First-principles data

crystal & case & method & remark & energy relative to the rutile phase [meV per formula unit] \\
\hline
anatase TiO₂ supercell of 16 formula units with 1 Pb substituting for Ti and 2 F for O & most stable configuration found, fully relaxed cell & r2SCAN+rVV10 & this method missed its lab check; the rutile cell can't hold a distortion that may lower it; these methods wrongly put other TiO2 phases below rutile & -70.2 \\